Calculations on PbTiO3 (lead titanate) [P4mm, #99] (+3% biaxial strain in the (001) plane) with GGA-PBEsol yield a calculated band gap of 1.71 eV. Measurements on unstrained SrCl2 (Fm-3m) find a band gap of 7.5 eV. With HSE06@PBE, we obtain for fluorite-type strontium chloride [Fm-3m, #225] (+3% biaxial strain in the (001) plane, other dimensions held) a calculated band gap of 6.33 eV. Calculations on ordered KBr0.75Cl0.25 [Pm-3m, #221] with GGA-PBEsol yield a calculated band gap of 4.48 eV. When GaAs (F-43m) is measured, the thermal conductivity is 0.46 W/(cm K) (high resistivity). Calculations on zincblende gallium arsenide [F-43m, #216] with GGA-PBEsol yield a mean lattice thermal conductivity at 300 K of 36.70 W/(m K) and a mean lattice thermal conductivity at 300 K with a single isotope of each element of 37.45 W/(m K).